First-principles data

Calculations on Si–N bond cleavage by aqueous OH⁻ in the silicon nitride cluster model SiF3-NHSiH3 (2 further explicit waters, etchant at 1 mol/L, an alternative to the lowest path found, associative path) with PBE0-D3(BJ)/SMD//B3LYP-D4 (remark: this method missed its lab check; ωB97M-V's Si-N barriers are far below those from measured etch rates) yield a Gibbs energy barrier at 25 °C (largest rise from the reactants or any minimum reached first) of 58.6 kJ/mol.